Simulation summary

At the r2SCAN+rVV10 level, K2MnAuS4 (#70) shows a net magnetic moment of 0.25 μB per atom. In the lab, GdFeSi (P4/nmm) shows a saturation moment per atom of 2.37 μB (PbFCl type). At the r2SCAN level, GdFeSi (P4/nmm) shows a net magnetic moment of 1.80 μB per atom. According to r2SCAN, NbV5Ga6 (#10) has a net magnetic moment of 0.00 μB per atom. According to r2SCAN, TiNbPdZn (#99) has a net magnetic moment of 0.13 μB per atom. According to r2SCAN+rVV10, CuMnP2S6 (C2) has a net magnetic moment of 0.00 μB per atom. At the r2SCAN+U+rVV10 level, MnB2I8 (C2/m) shows a net magnetic moment of 0.00 μB per atom. According to r2SCAN+U+rVV10, Cs2MnSnBr6 (#225) has a net magnetic moment of 0.00 μB per atom. At the r2SCAN+U level, Mn3Si3O10 (#15) shows a net magnetic moment of 0.00 μB per atom. According to r2SCAN+U, Pb2V3O9 (#1) has a net magnetic moment of 0.00 μB per atom. According to r2SCAN+rVV10, CeTeSe (#71) has a net magnetic moment of 0.26 μB per atom. At the r2SCAN level, BaGaAl (#187) shows a net magnetic moment of 0.02 μB per atom. According to r2SCAN+rVV10, C14H16CuN2O6 (P-1) has a net magnetic moment of 0.03 μB per atom. According to r2SCAN, ZrFeRhSi2 (I-4m2) has a net magnetic moment of 0.00 μB per atom. According to r2SCAN, Rh2NiGa (#123) has a net magnetic moment of 0.47 μB per atom. According to r2SCAN+U, Sr2Ca2Mn3TiO12 (#6) has a net magnetic moment of 0.00 μB per atom. At the r2SCAN level, Sc2FeSn2 (#12) shows a net magnetic moment of 0.00 μB per atom.